Computed values

r2SCAN predicts that Pd14SnSb [P4/mmm, No. 123] has a N(E) within ~0.4 eV of E_F of 0.957 states/eV per atom.
HSE06+D3(BJ) predicts that Nb2WS5Se [Cm, No. 8] has a N(E) within ~0.4 eV of E_F of 0.469 states/eV per atom.